Simulation summary

zinc-blende SiGe was studied in Tersoff (force field), where its enthalpy of mixing ΔH_mix with respect to pure Fd-3m germanium and Fd-3m silicon equals 8.959 meV atom⁻¹.